Calculated properties

| formula | space group | system | theory | calculated energy gap [eV] | observed |
|---|---|---|---|---|---|
| SbGaO2Se | P4mm, tetragonal | (001) biaxial strain, ε = +0.75% | PBEsol+D3(BJ) | 0.29 | - |
| AgTiSnS4 | Imma, orthorhombic | uniaxially strained by +2% along [001], zero transverse strain | DFT-LDA | 0.00 | - |
| SnAsO4F | C2/m, monoclinic | - | hybrid DFT (HSE06) | 4.27 | - |
| Ge2S3Te | - | sheet | hybrid DFT (HSE06) | 0.00 | - |
| MnAl | Pm-3m, cubic | (001) biaxial strain, ε = +0.8% | DFT (PBEsol) | 0.00 | - |
| Ta2Sn2S7Se | P3m1, trigonal | at 1 GPa | HSE12s | 0.00 | - |
| scheelite-type PbWO4 | I41/a | +1% uniaxial strain along [001], other dimensions held | HSEsol | 4.49 | unstrained PbWO4 (scheelite, I41/a): band gap 3.9 eV |
| Pb2ZnGe2O7 | P-421m, tetragonal | at 9 GPa | MVS | 2.34 | - |